Calculated properties

compound	space group	case	method	remark	isotropic hyperfine coupling constant of ¹⁷⁷Hf [MHz]	¹⁷⁷Hf anisotropic hyperfine parameter b (A∥ = a + 2b) [MHz]
monoclinic hafnium dioxide	P21/c	point defect Fe_i, charge +2, spin 2, about Ci symmetry, nucleus: Hf with 7 O at 2.03 to 2.24 Å, 3.79 Å from the atom with the most spin, mean of 2 alike	HSE06	hardly checked against measurements for such a metal; the isotropic part lacks core polarization	1.60	0.21